bare (110) face of GaAs, surface Ga atom (bonded to 3 As, and to O of the adsorbate; 0.5 Å below the adsorbate-free surface's top heavy atom) beside intact adsorbed H2O2, areal coverage of 0.74 per square nanometer | r²SCAN on r²SCAN+rVV10 geometries (remark: at best metastable, as a reacted form is lower) | atoms-in-molecules (AIM) charge on Ga in the ground state: 0.83 e | Bader charge on core-ionised Ga, counting the hole's positive charge: 0.79 e
polar orthorhombic (Pca21) HfO2 with Sr on 6.25% of the cation sites and compensating vacancies on 3.12% of the O sites, (001) film at 0% biaxial strain, one quasi-random Hf30Sr2O62 cell, uniform polarization reversal with the polar and spacer layers swapping roles | r²SCAN+rVV10 (remark: not checked against measurements) | ferroelectric switching barrier: 75.9 meV per formula unit | ΔE between final and initial polarization states, E_final − E_initial, with dopants kept on their original sites: 56.4 meV per formula unit | spontaneous polarization Ps (half the switched charge along c): 46.3 μC/cm2